Calculated properties

We ran ωB97M-V//ωB97X-D3(BJ) on the gas-phase dissociation RuCp2⁺ → RuCp + Cp⁺ (remark: not checked against measurements) and found that its 0 K dissociation energy is 7.03 eV.
When F⁺ elimination from GeF3Br⁺ in vacuum to yield GeF2Br is calculated with ωB97M-V//ωB97X-D3(BJ) (remark: not checked against measurements), the 0 K dissociation energy is 10.87 eV.
We ran ωB97M-V//ωB97X-D3(BJ) on the gas-phase dissociation Mo(NtBu)2F2⁺ → Mo(NtBu)F2⁺ + NtBu (remark: not checked against measurements; the double hybrid and the other functionals disagree) and found that its 0 K dissociation energy is 4.03 eV.
We ran ωB97M-V//ωB97X-D3(BJ) on the gas-phase dissociation AlMe(vinyl)⁻ → Al(vinyl) + CH3⁻ (remark: not checked against measurements) and found that its 0 K dissociation energy is 2.76 eV.
We ran ωB97M-V//ωB97X-D3(BJ) on the reaction IrF3(OH)⁺(g) → IrF3(g) + OH⁺(g) (remark: not checked against measurements; a ground state's spin is unsure) and found that its 0 K dissociation energy is 4.84 eV.
When the gas-phase reaction AuF2⁻ → AuF⁻ + F is calculated with ωB97M-V//ωB97X-D3(BJ) (remark: not checked against measurements; includes a large, rough spin-orbit shift), the 0 K dissociation energy is 5.17 eV.
We ran ωB97M-V//ωB97X-D3(BJ) on the gas-phase dissociation GeCl2(PMe3)⁺ → GeCl2 + PMe3⁺ (remark: not checked against measurements) and found that its 0 K dissociation energy is 1.06 eV.
We ran ωB97M-V//ωB97X-D3(BJ) on the gas-phase dissociation Mo(EtCp)(CO)⁻ → Mo(CO) + EtCp⁻ (remark: not checked against measurements; a ground state's spin is unsure) and found that its 0 K dissociation energy is 3.14 eV.
We ran ωB97M-V//ωB97X-D3(BJ) on the gas-phase reaction TaOF3⁻ → TaF3⁻ + O (remark: not checked against measurements) and found that its 0 K dissociation energy is 8.04 eV.
When the gas-phase dissociation ZnMe(NMe2)⁻ → ZnMe⁻ + NMe2 is calculated with ωB97M-V//ωB97X-D3(BJ) (remark: not checked against measurements; the ion is at best metastable), the 0 K dissociation energy is 1.82 eV.
We ran ωB97M-V//ωB97X-D3(BJ) on the gas-phase dissociation CuCp⁻ → Cu + Cp⁻ (remark: not checked against measurements; a structure keeps a stray imaginary mode) and found that its 0 K dissociation energy is 1.32 eV.
When the gas-phase dissociation Rh(iPr-amd)(CO)⁻ → Rh(CO)⁻ + iPr-amd (iPr-amd: N,N'-diisopropylacetamidinato) is calculated with ωB97M-V//ωB97X-D3(BJ) (remark: not checked against measurements), the 0 K dissociation energy is 3.42 eV.